Simulation summary

Formula & Case & Functional & Remark & Coverage-induced shift of the transition-state energy from its clean-surface value, both relative to the gas phase [eV] \\
\hline
reaction Rh(C2H4)2(acac)* → Rh(C2H4)(acac)* + C2H4* on Rh(111) precovered with 5.7 NH per nm² & 1.57 nm² cell, acac: acetylacetonate & RPBE//rev-vdW-DF2 & the barrier may be far too high, as the path may not begin at the reactant's lowest pose; DFT didn't follow the whole path; it binds differently on the clean surface; the clean surface's value is doubtful & 2.20 \\
CH3CH2OH* → CH3CHOH* + H* on Ru(0001) precovered with 0.6 cymene nm⁻² & 1.59 nm² cell, cymene: p-cymene & RPBE//rev-vdW-DF2 & the clean surface's cell may differ in width & 0.12 \\
reaction SiH3N(CH3)2* → N(CH3)2* + SiH3* on Si-terminated tetragonal MoSi2(112) precovered with 19.4 Mo per nm² & slab cell with a surface area of 1.24 nm² & r2SCAN+rVV10//rev-vdW-DF2 & the same calculation in rev-vdW-DF2 missed its lab check on clean surfaces' barriers; the barrier may be too high, as the path starts above the reactants' lowest state; the surface itself rearranges; the layer rearranges into a higher form than its reference, and a lower one may exist; it binds differently on the clean surface & -1.82 \\
reaction H2* + Cl* → HCl* + H* on Ir(111) precovered with 7.8 Cl per nm² & slab cell with a surface area of 1.03 nm² & r2SCAN+rVV10//rev-vdW-DF2 & the same calculation in rev-vdW-DF2 missed its lab check on clean surfaces' barriers; the layer rearranges into a higher form than its reference, and a lower one may exist; the search may have missed a lower arrangement of the layer; it binds differently on the clean surface; the clean surface's value is doubtful & 0.90 \\